gaseous Ni(allyl), name: (allyl)nickel | binary-encounter-Bethe (BEB) theory on Hartree-Fock orbitals with an ωB97M-V threshold (remark: not checked against measurements; its ionization threshold is unsure) | total electron ionization cross section at 200 eV 9.09 Å² | total electron ionization cross section at 500 eV 5.79 Å² | total electron ionization cross section at 1000 eV 3.66 Å²
gaseous GeCl4, name: germanium tetrachloride | binary-encounter-Bethe (BEB) theory on G0W0 levels//ωB97X-D3(BJ) (remark: not checked against measurements) | total electron ionization cross section at 200 eV 11.6 Å² | total electron ionization cross section at 500 eV 6.61 Å² | total electron ionization cross section at 1000 eV 3.95 Å²